compound; symmetry; case; theory; remark; result
TiVSi4; Amm2; (010) surface plane, 6.9 Å thick; r²SCAN; -; surface energy 1.89 J/m2
Al5InWO12; P1; -; PBE; doubtful; hole mass (harmonic mean over directions) 3.339 m_e
Ga3PSb2; P3m1; -; r2SCAN+rVV10; -; density of states within about 0.4 eV of the Fermi level 0.042 states/eV per atom
AgFeO2; R-3m; neutral Ag vacancy, 28-atom cell; PBEsol; -; "density of states within about 0.4 eV of the Fermi level 0.668 states/eV per atom; spin polarisation near the Fermi level -86.89 %; net spin moment of the cell 8.155 μB; largest spin moment on one atom 1.067 μB"
hcp Li; -; zinc on a lattice site, 1/36 substitution; PBE; -; density of states within about 0.4 eV of the Fermi level 0.442 states/eV per atom
ordered Cs0.25K0.5Rb0.25I0.5Br0.5; I-4m2; neutral potassium-site vacancy (next to 4 Br and 2 I), 32-atom host supercell; PBE; -; "mean outward shift of the defect site's first shell of neighbours 0.230 Å; largest shift of a host atom 0.358 Å"
Na2HF; P4/mmm; (110) surface plane, 9.4 Å thick; PBEsol; -; ionization potential 4.36 eV
Si5C; Imm2; neutral interstitial fluorine atom, 30-atom host supercell; r²SCAN; -; density of states within about 0.4 eV of the Fermi level 0.110 states/eV per atom